Calculated properties

We ran PBE+D3 on In2Si2O7 (space group C2/m) (-2.4% uniaxial strain along [100]) and found that its E_strained − E_unstrained is 4.325 meV/atom and its uniaxial tensile stress (negative in compression) is -4.651 GPa.

We ran MACE-MPA-0 (machine-learned potential) on a sheet of PbTiBr6 (+1.6% uniaxial strain along a shortest lattice vector) and found that its E_strained − E_unstrained is 0.328 meV/atom and its uniaxial stress (tension positive) is 0.113 N/m.

We ran DFT-PBEsol on Na3Sb (space group Pmm2) (+2.4% uniaxial strain along [010]) and found that its E_strained − E_unstrained is 1.679 meV/atom and its uniaxial tensile stress (negative in compression) is 0.857 GPa.

When KLiTa2O6 (space group R3) (+1% uniaxial strain along [0001]) is calculated with DFT-PBEsol, the E_strained − E_unstrained is 0.671 meV/atom and the uniaxial tensile stress (negative in compression) is 2.024 GPa.

We ran DFT-PBEsol on c-boron phosphide (under biaxial strain of -3% in the (111) plane) and found that its E_strained − E_unstrained is 31.79 meV/atom and its half-trace of the in-plane stress tensor (compression negative) is -15.40 GPa.

When ordered Ba₀.₅Sr₀.₅Zr₀.₅Ti₀.₅O₃ (space group F4̄3m) (under biaxial strain of -2% in the (001) plane) is calculated with DFT-PBE, the E_strained − E_unstrained is 12.18 meV/atom and the half-trace of the in-plane stress tensor (compression negative) is -7.457 GPa.

We ran revPBE+D3(BJ) on antimony(III) sulfide (space group C2/m) (-3% uniaxial strain parallel to [100]) and found that its E_strained − E_unstrained is 2.843 meV/atom and its uniaxial tensile stress (negative in compression) is -1.413 GPa.

When ordered GaTe₀.₂₅Se₀.₂₅S₀.₅ (space group Fmm2) (-1.5% uniaxial strain parallel to [001]) is calculated with DFT-r2SCAN, the E_strained − E_unstrained is 0.592 meV/atom and the uniaxial tensile stress (negative in compression) is -0.378 GPa.

When TiRu₂Al (space group P4/mmm) (under uniaxial strain of +3% in the [001] direction, other dimensions fixed) is calculated with SevenNet-0 (machine-learned potential), the E_strained − E_unstrained is 10.56 meV/atom and the uniaxial tensile stress (negative in compression) is 7.806 GPa.

We ran PET-MAD-S 1.6 (machine-learned potential) on strontium aluminum tantalate (space group P4/mmm) (+2% biaxial strain parallel to (001), zero out-of-plane strain) and found that its E_strained − E_unstrained is 12.53 meV/atom and its half-trace of the in-plane stress tensor (compression negative) is 7.945 GPa.

When defect chalcopyrite CdGa2S4 (space group I-4) (-3% uniaxial strain along [100]) is calculated with PET-MAD-S 1.6 (machine-learned potential), the E_strained − E_unstrained is 2.581 meV/atom and the uniaxial tensile stress (negative in compression) is -1.138 GPa.

We ran DFT-r2SCAN on RhCu2Al6 (space group C2/m) (+2% uniaxial strain along [100]) and found that its E_strained − E_unstrained is 2.926 meV/atom and its uniaxial tensile stress (negative in compression) is 2.936 GPa.